{"compound": "Mn2VO5", "space_group": "C2/c", "system": "(021) surface", "method": "r2SCAN+rVV10", "remark": "may be polar", "surface energy [J/m²]": 0.98}
{"compound": "PdP4F12", "space_group": "I-43m", "system": "(211) surface", "method": "r2SCAN+rVV10", "surface energy [J/m²]": 0.12}
{"compound": "wurtz-stannite Cu2ZnSiS4", "system": "(010) surface", "method": "DFT (r2SCAN)", "surface energy [J/m²]": 0.29}
{"compound": "Ti5Rh6Al", "space_group": "Immm", "system": "(101) surface", "method": "DFT (r2SCAN)", "surface energy [J/m²]": 2.44}
{"compound": "BiV47N24", "space_group": "Cm", "system": "(11-1) surface", "method": "DFT (r2SCAN)", "surface energy [J/m²]": 2.24}
{"compound": "Ba17MnCr12S36", "space_group": "P1", "system": "(2-10) surface", "method": "DFT (r2SCAN)", "remark": "may be polar", "surface energy [J/m²]": 0.64}
{"compound": "LiCuAl2Te4", "space_group": "I-4", "system": "(110) surface", "method": "DFT (r2SCAN)", "surface energy [J/m²]": 0.39}
{"compound": "CuPd5Te8", "space_group": "F-43m", "system": "(311) surface", "method": "DFT (r2SCAN)", "surface energy [J/m²]": 0.45}
{"compound": "Mg5Au4Ge", "space_group": "C2/m", "system": "(010) surface", "method": "DFT (r2SCAN)", "surface energy [J/m²]": 0.81}
{"compound": "ZnS", "space_group": "P6_3mc", "system": "(11-23) surface", "method": "r2SCAN+rVV10", "remark": "perhaps lowered by a distortion", "surface energy [J/m²]": 0.87}
{"compound": "Zr3O3N2", "space_group": "Cmcm", "system": "(100) surface", "method": "DFT (r2SCAN)", "surface energy [J/m²]": 1.21}
{"compound": "NbNiAs", "space_group": "Pnma", "system": "(101) surface, spin polarization neglected", "method": "DFT (r2SCAN)", "surface energy [J/m²]": 1.70}
{"compound": "orthorhombic perovskite CaMnO3", "system": "(120) surface", "method": "DFT (r2SCAN)", "surface energy [J/m²]": 1.50}
{"compound": "KMgBO3", "space_group": "P2_13", "system": "(210) surface", "method": "DFT (r2SCAN)", "surface energy [J/m²]": 0.80}
{"compound": "Y2Bi2O", "space_group": "C2/m", "system": "(40-1) surface", "method": "r2SCAN+rVV10", "surface energy [J/m²]": 0.81}
{"compound": "Sc4GeS3", "space_group": "I4/mmm", "system": "(001) surface", "method": "DFT (r2SCAN)", "surface energy [J/m²]": 0.73}
{"compound": "AgSn2Se3", "space_group": "C2/m", "system": "(111) surface", "method": "r2SCAN+rVV10", "surface energy [J/m²]": 0.44}
{"compound": "Ti3Hg3O", "space_group": "Fd-3m", "system": "(111) surface", "method": "r2SCAN+rVV10", "remark": "perhaps lowered by a distortion", "surface energy [J/m²]": 0.84}
{"compound": "Ti11O18", "space_group": "P1", "system": "(120) surface", "method": "DFT (r2SCAN)", "surface energy [J/m²]": 1.29}
{"compound": "zinc-blende InP", "space_group": "F-43m", "system": "(100) surface", "method": "DFT (r2SCAN)", "surface energy [J/m²]": 0.96, "experimental value": "InP (F-43m): surface energy 0.86 J/m² (single crystal, (110) face, indentation bend fracture)"}
{"compound": "Zr4PdGa", "space_group": "I422", "system": "(001) surface", "method": "DFT (r2SCAN)", "surface energy [J/m²]": 1.78}
{"compound": "Ni3RuSi4", "space_group": "Pm", "system": "(010) surface, spin polarization neglected", "method": "DFT (r2SCAN)", "surface energy [J/m²]": 1.97}
{"compound": "Sc3Cu4Ga4", "space_group": "Immm", "system": "(114) surface", "method": "DFT (r2SCAN)", "surface energy [J/m²]": 1.41}
{"compound": "Ni3PtGe4", "space_group": "P2_1/m", "system": "(012) surface, spin polarization neglected", "method": "DFT (r2SCAN)", "surface energy [J/m²]": 1.21}